monoclinic As₂BK₃ (C2/c) by hybrid DFT (HSE06) → ΔHf -0.40 eV/atom
rhombohedral BeTe₇Zn₆ (R3) by hybrid DFT (HSE06) → ΔHf -0.59 eV/atom
orthorhombic NiPb₂Sr (Cmcm) by DFT (r2SCAN) → mean atomic volume 26.7 Å³/atom
orthorhombic tin dioxide (Ama2) by DFT (PBEsol) → median photon energy hν for optical transitions 7.150 eV
Ba2PtNiO6 (Fm-3m) by mBEEF → average DOS within approximately ±0.2 eV of the Fermi level 0.435 states/eV per atom, spin polarization P close to the Fermi level -96.94 %, largest atomic spin magnetic moment 1.718 Bohr magnetons
dimorphite (tetraarsenic trisulfide) by HSE06+D3 (remark: doubtful: the cell may not be fully relaxed) → computed lowest direct band-gap energy E_dir 2.966 eV
orthorhombic IrRu₃ (Immm) by DFT (r2SCAN) → average DOS within approximately ±0.2 eV of the Fermi level 1.548 states/eV per atom, ⟨vF⟩ 3.197 10⁵ m/s
orthorhombic O₃SrZn₂ (Immm) by mBJ → computed lowest direct band-gap energy E_dir 3.724 eV
orthorhombic CoZr₄ (Ibam) by DFT (PBEsol) → average DOS within approximately ±0.2 eV of the Fermi level 1.408 states/eV per atom
MnPd3Ni4 (Immm) by DFT (r2SCAN) → ΔHf -0.13 eV/atom
tetragonal copper (I4/mmm) by optB88-vdW → average DOS within approximately ±0.2 eV of the Fermi level 0.311 states/eV per atom, ⟨vF⟩ 10.99 10⁵ m/s
CaInVF6 (P312) by hybrid DFT (HSE06) → ΔHf -3.22 eV/atom